DFT (r2SCAN) predicts that the lanthanum actinium aluminum oxide LaAcAl2O6 (Fm-3m) has a volume of 11.2 Å3/atom.
DFT (r2SCAN) predicts that Lu3SiSe2 (P-3m1) has a volume of 23.0 Å3/atom.
DFT (r2SCAN) gives the lead tungsten nitride Pb3WN4 (I-43m) a volume of 17.5 Å3/atom.
DFT (r2SCAN) gives Sr3GeN2 (P4/mbm) a volume of 21.9 Å3/atom.
DFT (r2SCAN) gives Ni2ZnGa intermetallic (Pmm2) a volume of 13.9 Å3/atom.
DFT (r2SCAN) gives Mo3WBi12Te2O36 (P1) a volume of 13.6 Å3/atom.
r2SCAN+rVV10 predicts that the ruthenium titanium germanide Ru2TiGe (P6_3/mmc) has a volume of 15.1 Å3/atom.
r2SCAN+U predicts that VSbO4 (I4_1md) has a volume of 11.0 Å3/atom.
DFT (r2SCAN) predicts that the titanium niobium carbide TiNb2C3 (I4/mmm) has a volume of 10.9 Å3/atom.
hybrid DFT (HSE06) predicts that CuGe2Si4As3 (Imm2) has a volume of 21.0 Å3/atom.
DFT (r2SCAN) gives Lu3S4 (Cmmm) a volume of 22.3 Å3/atom.
r2SCAN+U predicts that the chromium iridium fluoride CrIrF6 (R-3) has a volume of 11.8 Å3/atom.
DFT (r2SCAN) gives MgZrRhTl intermetallic (F-43m) a volume of 18.3 Å3/atom.
DFT (r2SCAN) predicts that the thallium yttrium sulfide TlYS2 (P6_3/mmc) has a volume of 26.2 Å3/atom.
r2SCAN+rVV10 predicts that InGa7Se11 (P1) has a volume of 25.5 Å3/atom.
DFT (PBEsol) predicts that TiWC2 (P63/mmc) has a volume of 9.9 Å3/atom.
DFT (r2SCAN) predicts that the lanthanum magnesium niobium nitride LaMg2NbN4 (Pmn2_1) has a volume of 15.0 Å3/atom.
DFT (r2SCAN) gives Cd2YBaLi3Sb4 (P2_1/m) a volume of 26.8 Å3/atom.
DFT (r2SCAN) predicts that the cesium hafnium bismuth arsenide CsHf3Bi4As (P6/mmm) has a volume of 32.8 Å3/atom.
DFT (r2SCAN) gives the calcium cerium phosphide CaCeP2 (I4_1/amd) a volume of 24.6 Å3/atom.
DFT (r2SCAN) predicts that TiGeSi (C2/c) has a volume of 14.9 Å3/atom.
DFT (r2SCAN) predicts that NaGeSi2As3 (P6_3) has a volume of 22.1 Å3/atom.
DFT (r2SCAN) gives the indium tin selenide In3SnSe4 (Pm-3m) a volume of 25.7 Å3/atom.
DFT (r2SCAN) predicts that Li2GeV2O8 (P-4) has a volume of 13.9 Å3/atom.